Simulation summary

* PbCO2Cl (C2/m), (110) surface, 4.1 Å film: DFT (LDA) electron affinity 4.0 eV